splitting of CH2OH* into co-products CH2* and OH* on the (111) face of nickel / rev-vdW-DF2 / C-O bond length in the transition state (breaking bond) 1.95 Å / TS imaginary mode frequency with a frozen slab (absolute value) 303 cm⁻¹ / net charge on the adsorbate at the saddle point (Bader partitioning) -0.52 e / change in forward activation energy on including zero-point energy -0.09 eV